First-principles data

DFT-LDA gives Al4Sb3As (space group #4) (remark: doubtful: it includes the strain energy of another functional's geometry) an energy of mixing from AlAs and AlSb in the Pa-3 structure of 15.45 meV/atom.